Computed values

Formula, Space group, Method, ΔE_mix vs. Fm3̄m ZrC and Fm3̄m HfC [meV/atom]
HfZr₂C₃, No. 71, SevenNet-0 (machine-learned potential), -0.734